Calculated properties

As2 Cl1 Li1 O3 [#183] / r²SCAN+rVV10 / cell volume per atom 16.0 Å^3/atom